DFT results

[DFT (r2SCAN)] Ba2UO10P2 in P-1, (001) surface plane, outermost layer P, subsurface O, from the bulk band edges: electron affinity = 5.47 eV
[hybrid DFT (HSE06)] stannite-type SnFeCu2Se4, (110) surface plane, outermost layer Se, subsurface 2 Cu, from the bulk band edges: electron affinity = 4.88 eV
[hybrid DFT (HSE06)] Ba4Mg(CN2)4F2 in P21/c, (100) surface, ending in N over C, from the bulk band edges: electron affinity = 1.44 eV
[hybrid DFT (HSE06)] C2H20CuLi2N6O22P6 in P-1, (10-1) surface, ending in O (out of HNO2) over O (out of HP2O3), H (out of HO), H, O (out of HO), H, HP2O2 (out of HP2O3), HNO (out of HNO2) and O, from the bulk band edges: electron affinity = 3.40 eV
[hybrid DFT (HSE06)] Li3Sr2NbN4 in Pnnm, (010) surface, ending in half a plane of N over half a plane of Sr, half a plane of N and Li2Nb, from the bulk band edges: electron affinity = 1.53 eV
[hybrid DFT (HSE06)] CoAgPO4 in P-1, (011) surface plane, outermost layer 2 O, subsurface AgCoP, from the bulk band edges: electron affinity = 3.99 eV
[r2SCAN+U] Ni3Zn2O8 in C2/m, (100) surface plane, outermost layer Zn, subsurface 4 O, from the bulk band edges: electron affinity = 5.81 eV
[hybrid DFT (HSE06)] BiFeSe3O9 in P212121, (001) surface plane, outermost layer Se, subsurface O, from the bulk band edges: electron affinity = 3.75 eV